Task: estimate the PBEsol ΔSCF on r2SCAN+rVV10 geometries result for an N atom (bonded to 2 C and Hf, and to Al of the surface; one of 2 alike) of intact adsorbed Hf(NMe2)4 on clean Al(111) surface (surface coverage 0.91 nm⁻²) (remark: not checked against measurements).
Answer: chemical shift of the nitrogen 1s binding energy relative to N with 2 C and one Hf as neighbours in TDMAH vapour, with the surface's pre-adsorption work function added -0.14 eV

Task: estimate the r2SCAN ΔSCF on r2SCAN+rVV10 geometries result for an N atom (in Cl2H2MoNO; bonded to 2 H and Mo; donating an H bond to O) of the adsorbed product of the step O-MoOCl3* + NH3 → O-MoOCl2(NH2)* + HCl (earlier: MoOCl4 binds at O-H and loses Cl as HCl) on hydroxylated α-cristobalite SiO2(101) (single silanols, 4.9 OH/nm²) (surface coverage 0.61 nm⁻²) (remark: not checked against measurements; the product may have lower forms; less sure, as electrons probably drifted into a level that the hole pulls down).
Answer: ΔE_B(N 1s) relative to N bound to 3 H in NH3(g) -1.20 eV and N 1s core-level shift minus its initial-state part, relative to N bonded to 3 H in gas-phase NH3 -3.15 eV

Task: estimate the HSE06 ΔSCF on r2SCAN+rVV10 geometries result for an N atom (bonded to 2 C and Zr, and to Hf of the surface) of intact adsorbed Zr(NMe2)4 on amorphous HfO2 with 6.7 OH per nm² (coverage 0.84 per nm²) (remark: not checked against measurements; one small patch, and a learned potential made the glass; at best metastable, as a reacted form is lower; a bond of the surface opens).
Answer: N 1s binding energy shift with respect to N bound to 2 C and one Zr in gas-phase TDMAZr 0.08 eV

Task: estimate the r2SCAN ΔSCF on r2SCAN+rVV10 geometries result for an N atom (in AlCl2H5HfN3; bonded to 2 H, Al and Hf) of the adsorbed product of the step Hf-N-H* + AlCl3 → Hf-N-AlCl2* + HCl (earlier: HfCl4 binds at N-H and loses Cl as HCl, then NH3 replaces the grafted group's Cl with NH2, releasing HCl (three times)) on β-Si3N4 (0001) with surface densities of 6.0 nm⁻² for NH2 and 6.0 nm⁻² for NH (surface coverage 0.67 nm⁻²) (remark: not checked against measurements; the product may have lower forms).
Answer: ΔE_B(N 1s) relative to N bound to 3 H in NH3(g) -3.41 eV, N 1s initial-state shift vs. N bound to 3 H in NH3(g) -1.02 eV and N 1s core-level shift minus its initial-state part, relative to N bonded to 3 H in gas-phase NH3 -2.39 eV

Task: estimate the HSE06 ΔSCF on r2SCAN+rVV10 geometries result for an N atom (in C7H11HfN; bonded to 2 C and Hf, and to Zr of the surface) of the adsorbed product of the step O-H* + O-Hf(C5H5)(NMe2)2* → (O)2Hf(C5H5)(NMe2)* + HNMe2 (earlier: HfCp(NMe2)3 binds at O-H and loses NMe2 as HNMe2) on hydroxylated monoclinic ZrO2(-111) surface (4.5 bridging OH/nm²) (surface coverage 0.75 nm⁻²) (remark: not checked against measurements; the product may have lower forms).
Answer: N 1s core-level shift relative to N bonded to 2 C and one Hf in gas-phase CpHf(NMe2)3 -0.06 eV

Q: What does PBEsol ΔSCF on r2SCAN+rVV10 geometries give for an N atom (bonded to 2 N) of intact adsorbed benzotriazole on amorphous Al2O3 with a surface OH density of 7.2 nm⁻² (surface coverage 0.90 nm⁻²) (remark: not checked against measurements; one small patch, and a learned potential made the glass; the surface is metastable, as it has a lower form)?
A: The core-level N 1s binding-energy shift (relative to N bonded to 2 N in gaseous benzotriazole) is -0.07 eV.

Q: What does PBEsol ΔSCF on r2SCAN+rVV10 geometries give for an N atom (in N2; bonded to N, and to 3 W of the surface; one of 2 alike) of reacted N2O (split into N2 (on W) and O (on W)) on clean W(110) surface (surface coverage 0.88 nm⁻²) (remark: not checked against measurements; other products may be lower)?
A: The N 1s core-level shift (CLS) in binding energy from N bonded to N in the free N2O molecule, after addition of the adsorbate-free work function is -4.86 eV.

Q: What does RPBE ΔSCF on r2SCAN+rVV10 geometries give for an N atom (bonded to 2 C and Mo, and to Ru of the surface; one of 2 alike) of intact adsorbed Mo(NMe2)4 on (2×2)-O/Ru(0001) (0.25 ML, hcp hollow) (surface coverage 0.99 nm⁻²) (remark: not checked against measurements; partly dissociated, with a bond stretched by over 18%)?
A: The core-level N 1s binding-energy shift (relative to N bonded to 2 C and Mo in gaseous Mo(NMe2)4, after adding the adsorbate-free surface's work function) is -0.14 eV.

Task: estimate the r2SCAN ΔSCF result for a N monovacancy in sinoite (disilicon dinitride oxide) (charge -1, atom: N with 3 Si at 1.70 to 1.93 Å, 2.8 Å from the defect) (remark: such values missed their lab check).
Answer: N 1s binding energy shift with respect to the pristine bulk -1.57 eV, initial-state contribution to the N 1s core-level shift relative to the perfect crystal -1.22 eV and screening contribution to the N 1s binding-energy shift with respect to the pristine crystal -0.35 eV

Task: estimate the r2SCAN ΔSCF on HSE06 geometries result for an N atom (bonded to 2 Si at 1.70 to 1.72 Å and 1 Al at 1.85 Å; 1.0 Å into the amorphous Si3N4 from the interface at the metal face (0001) of Al0.25Ga0.75N) in a stack of Al0.25Ga0.75N capped with Si3N4 on its polar surfaces (remark: atoms' shifts narrowly missed their lab check; one small model of the interface; includes this model's interface dipole).
Answer: core-level shift (CLS) of N 1s from its mean binding energy at interior sites of the Al0.25Ga0.75N -0.10 eV

Task: estimate the PBEsol ΔSCF on r2SCAN+rVV10 geometries result for an N atom (bonded to 2 H and N, and to Cu of the surface) of intact adsorbed Me2NNH2 on clean Cu(111) surface (surface coverage 1.14 nm⁻²) (remark: not checked against measurements).
Answer: core-level N 1s binding-energy shift (relative to N bonded to 2 H and N in gaseous Me2NNH2, after adding the adsorbate-free surface's work function) 0.10 eV

Task: estimate the PBEsol ΔSCF on r2SCAN+rVV10 geometries result for an N atom (bonded to 2 C and In, and to In of the surface) of intact adsorbed In(NMe2)3 on bare a-InGaZnO4 (surface coverage 0.86 nm⁻²) (remark: not checked against measurements; one small patch, and a learned potential made the glass).
Answer: core-level N 1s binding-energy shift (relative to N bonded to 2 C and In in gaseous In(NMe2)3) 0.83 eV